Simulation summary

With r2SCAN+rVV10, we obtain for a trigonal HfTe$_2$(0001)/fcc Cu(110) stack, coincidence cell 4 an ideal work of separation (W$_{sep}$) of 1.13 J m⁻², a shortest interatomic distance across the interface of 2.51 Å and a Φ(film) − Φ(substrate) of 0.418 eV.
Calculations on a tetragonal Nb$_3$Si(100)/trigonal Sb$_2$Te(0001) stack with r2SCAN+rVV10 yield an ideal work of separation (W$_{sep}$) of 2.11 J m⁻², a shortest interatomic distance across the interface of 2.62 Å and a Φ(film) − Φ(substrate) of -0.712 eV.